{"formula": "the 180° domain wall on (10-10) in wurtzite Al0.917Lu0.083N", "case": "the zigzag inversion boundary IDB*, one random arrangement of 216 sites", "xc": "r2SCAN+rVV10", "mean bond length of Al (inside a domain) [Å]": 1.899, "mean bond length of Lu (inside a domain) [Å]": 2.132, "mean bond length of Al (at the wall) [Å]": 1.893, "mean bond length of Lu (at the wall) [Å]": 2.172}
{"formula": "wurtzite AlN, 180° domain wall, (31-40) wall plane", "case": "an IDB* with a kink every 3½ cells, whose step moves those kinks, at -2% biaxial strain across the polar axis", "xc": "r2SCAN+rVV10", "mean bond length of Al (inside a domain) [Å]": 1.870, "mean bond length of Al (at the wall) [Å]": 1.861, "mean bond length of Al (at the moving wall's transition state) [Å]": 1.859}
{"formula": "SrTiO3/LaAlO3 superlattice (perovskite structure, (111) orientation)", "case": "3 and 1 cation planes in turn, stress-free, space group P1", "xc": "r2SCAN+rVV10", "remark": "not checked against measurements", "mean bond length of Al [Å]": 1.910, "shortest bond of Al [Å]": 1.907, "effective coordination number of Al": 6, "largest displacement of Al from its ideal site [Å]": 0.01, "largest displacement of O from its ideal site [Å]": 0.20}
{"formula": "wurtzite Al0.958La0.042N, 180° domain wall, (11-20) wall plane", "case": "the armchair inversion boundary, one random arrangement of 240 sites", "xc": "r2SCAN+rVV10", "mean bond length of Al (inside a domain) [Å]": 1.898, "mean bond length of La (inside a domain) [Å]": 2.297, "mean bond length of Al (at the wall) [Å]": 1.891, "mean bond length of La (at the wall) [Å]": 2.356}
{"formula": "wurtzite Al0.500Sc0.500N, 180° domain wall, (21-30) wall plane", "case": "an IDB* with a kink every 2½ cells, whose step moves those kinks, one random arrangement of 216 sites", "xc": "r2SCAN+rVV10", "mean bond length of Al (inside a domain) [Å]": 1.925, "mean bond length of Sc (inside a domain) [Å]": 2.120, "mean bond length of Al (at the wall) [Å]": 1.931, "mean bond length of Sc (at the wall) [Å]": 2.138}
{"formula": "the 180° domain wall on (11-20) in wurtzite Al0.500Sc0.250Ga0.250N", "case": "the armchair inversion boundary, one random arrangement of 240 sites", "xc": "r2SCAN+rVV10", "mean bond length of Al (inside a domain) [Å]": 1.906, "mean bond length of Sc (inside a domain) [Å]": 2.065, "mean bond length of Ga (inside a domain) [Å]": 1.960, "mean bond length of Al (at the wall) [Å]": 1.901, "mean bond length of Sc (at the wall) [Å]": 2.068, "mean bond length of Ga (at the wall) [Å]": 1.952}
{"formula": "wurtzite Al0.870Sc0.130N, 180° domain wall, (21-30) wall plane", "case": "an IDB* with a kink every 2½ cells, whose step moves those kinks, one random arrangement of 216 sites", "xc": "r2SCAN+rVV10", "mean bond length of Al (inside a domain) [Å]": 1.898, "mean bond length of Sc (inside a domain) [Å]": 2.056, "mean bond length of Al (at the wall) [Å]": 1.894, "mean bond length of Sc (at the wall) [Å]": 2.053}
{"formula": "rutile TiO2 with 1 Al_Ti and 1 H_i per 8-f.u. cell", "case": "lowest arrangement found, (101) film clamped to the lattice of RuO2, space group P1", "xc": "r2SCAN+rVV10", "remark": "not checked against measurements; for one orientation of the dopants", "mean bond length of Al [Å]": 1.909, "shortest bond of Al [Å]": 1.891, "effective coordination number of Al": 6, "largest displacement of Al from its ideal site [Å]": 0.02, "mean bond length of Ti [Å]": 1.941, "shortest bond of Ti [Å]": 1.834}
{"formula": "wurtzite Al0.833Mg0.111Ta0.056N, 180° domain wall, (10-10) wall plane", "case": "the zigzag inversion boundary IDB*, one random arrangement of 216 sites", "xc": "r2SCAN+rVV10", "mean bond length of Al (inside a domain) [Å]": 1.898, "mean bond length of Mg (inside a domain) [Å]": 2.044, "mean bond length of Ta (inside a domain) [Å]": 1.949, "mean bond length of Al (at the wall) [Å]": 1.892, "mean bond length of Mg (at the wall) [Å]": 2.043, "mean bond length of Ta (at the wall) [Å]": 2.014}
{"formula": "α-PbO2-type polymorph of TiO2 with 2 substitutional Al (Ti site) and 1 O vacancy per 12 TiO2 units", "case": "lowest arrangement found, stress-free, space group P1", "xc": "r2SCAN+rVV10", "remark": "not checked against measurements; the α-PbO2-type cell's phonons weren't tested", "mean bond length of Al [Å]": 1.906, "effective coordination number of Al": 5.9, "mean bond length of Ti [Å]": 1.922, "effective coordination number of Ti": 5.2}
{"formula": "rutile TiO2 with 2 Al_Ti and 1 V_O per 16-f.u. cell", "case": "lowest arrangement found, (101) film at -2% biaxial strain, space group P1", "xc": "r2SCAN+rVV10", "remark": "not checked against measurements; the rutile cell can't hold a distortion that may lower it; for one orientation of the dopants", "mean bond length of Al [Å]": 1.887, "shortest bond of Al [Å]": 1.849, "effective coordination number of Al": 6, "largest displacement of Al from its ideal site [Å]": 0.07, "mean bond length of Ti [Å]": 1.925, "shortest bond of Ti [Å]": 1.754}
{"formula": "wurtzite Al0.917Sc0.083N, 180° domain wall, (21-30) wall plane", "case": "an IDB* with a kink every 2½ cells, whose step moves those kinks, one random arrangement of 216 sites", "xc": "r2SCAN+rVV10", "mean bond length of Al (inside a domain) [Å]": 1.895, "mean bond length of Sc (inside a domain) [Å]": 2.053, "mean bond length of Al (at the wall) [Å]": 1.890, "mean bond length of Sc (at the wall) [Å]": 2.050}